DFT-HSE06 gives antiperovskite Sr3SnO (Pm-3m) a calculated gap between filled and empty levels of 0.179 eV. DFT-PBEsol gives a neutral Te vacancy (site 1 of 2) in CaMo6Te6 (P-6) (26-atom cell) a calculated gap between filled and empty levels of 0.000 eV. r2SCAN+D3(BJ) gives As substituting for O (site 8 of 8) in SiO2 (C2/m) (1 in 24) a calculated gap between filled and empty levels of 1.950 eV. RS-DDH gives tantalum-site gold (Au$_{Ta}$) in trirutile-type MgTa$_{2}$O$_{6}$ (sublattice concentration 1/8) a calculated gap between filled and empty levels of 2.651 eV. DD-RSH-CAM predicts that manganese-site aluminum (Al$_{Mn}$) in MnCrF$_{5}$ (C2/c) (sublattice concentration 1/4) has a calculated gap between filled and empty levels of 2.279 eV, a net spin moment of the cell of 28 μB and a largest spin moment on one atom of 4.446 μB. DFT-HSE06 predicts that indium-site iridium (Ir$_{In}$) in wurtzite InSb (dopant: Ir, 25%) has a calculated gap between filled and empty levels of 0.000 eV. DFT-PBEsol gives sulfur-site chlorine (Cl$_{S}$) in a sheet of SrS$_{2}$O$_{6}$ (dopant: Cl, 7.14%) a calculated gap between filled and empty levels of 0.875 eV. DFT (LDA) predicts that Ge substituting for N (next to 3 Ga and 1 Sc) in ScIn2Ga3N6 (P3m1) (1 in 24) has a calculated gap between filled and empty levels of 0.000 eV. DFT (LDA) gives manganese-site silver (Ag$_{Mn}$) in CaMn$_{2}$Bi$_{2}$ (P$\bar{3}$m1) (sublattice concentration 1/12) (remark: doubtful: the moment doesn't fit the electron count, so bands are partly filled on this k-mesh) a calculated gap between filled and empty levels of 0.000 eV. DFT-r2SCAN gives a rhenium atom occupying a tin lattice site in chalcopyrite ZnSnAs2 (1 in 8) a calculated gap between filled and empty levels of 0.000 eV. DFT (LDA) predicts that oxygen-site phosphorus (P$_{O}$) (site 10 of 10) in BaTa$_{6}$O$_{16}$ (Amm2) (dopant: P, 3.12%) has a calculated gap between filled and empty levels of 0.426 eV. r2SCANh predicts that a neutral selenium vacancy defect (v$_{Se}$) (next to 4 Hg) in Cd$_{3}$Hg$_{3}$S$_{4}$Se$_{2}$ (P3m1) (36-atom host supercell) has a calculated gap between filled and empty levels of 1.388 eV. SOGGA gives gallium-site silicon (Si$_{Ga}$) (site 1 of 3) in In$_{2}$Ga$_{5}$Sb$_{7}$ (I$\bar{4}$m2) (sublattice concentration 1/10) a calculated gap between filled and empty levels of 0.000 eV. DFT-HSE06 predicts that bismuth-site indium (In$_{Bi}$) (site 4 of 4) in Bi$_{8}$Te$_{3}$ (C2/m) (sublattice concentration 1/24) has a calculated gap between filled and empty levels of 0.000 eV. PBEsol+D3(BJ) gives a neutral interstitial hydrogen atom (H$_{i}$) in Cd$_{2}$HgTe$_{3}$ (P3m1) (36-atom host supercell) a calculated gap between filled and empty levels of 0.000 eV. RS-DDH gives a neutral chlorine-on-sulfur antisite (Cl$_{S}$) in K$_{2}$SCl$_{6}$ (Fm$\bar{3}$m) (36-atom host supercell) a calculated gap between filled and empty levels of 1.665 eV, a net spin moment of the cell of 1 μB and a largest spin moment on one atom of 0.333 μB. DFT-HSE06 predicts that selenium-site antimony (Sb$_{Se}$) (site 2 of 2) in Zn$_{8}$S$_{3}$Se$_{2}$Te$_{3}$ (Pm) (sublattice concentration 1/4) has a calculated gap between filled and empty levels of 0.000 eV. LDA+U gives Fe substituting for Pb in β-PbO2 (P42/mnm) (1 in 8) a calculated gap between filled and empty levels of 0.000 eV. DFT (LDA) predicts that magnesium-site copper (Cu$_{Mg}$) in MgC$_{2}$ (P4$_{2}$/mnm) (sublattice concentration 1/16) has a calculated gap between filled and empty levels of 0.309 eV. rVV10 predicts that a neutral tellurium-on-selenium antisite (Te$_{Se}$) (site 3 of 3) in a sheet of ordered PtSe$_{1.5}$Te$_{0.5}$ (24-atom host supercell) has a calculated gap between filled and empty levels of 0.183 eV. DD-PBE0 predicts that zirconium-site manganese (Mn$_{Zr}$) (8-fold site) in Zr$_{3}$GeO$_{8}$ (I$\bar{4}$2m) (sublattice concentration 1/6) has a calculated gap between filled and empty levels of 1.850 eV, a net spin moment of the cell of 3 μB and a largest spin moment on one atom of 3.162 μB. DFT-r2SCAN predicts that a neutral antimony vacancy defect (v$_{Sb}$) (next to 2 Al and 2 In) in InAlAsSb (Pm) (24-atom host supercell) has a calculated gap between filled and empty levels of 0.000 eV. DFT-HSE06 predicts that carbon-site boron (B$_{C}$) in Y$_{3}$AlC (Pm$\bar{3}$m) (sublattice concentration 1/8) has a calculated gap between filled and empty levels of 0.000 eV. DFT-r2SCAN predicts that ordered GaAs$_{0.75}$Sb$_{0.25}$ (P1) has a calculated gap between filled and empty levels of 0.165 eV.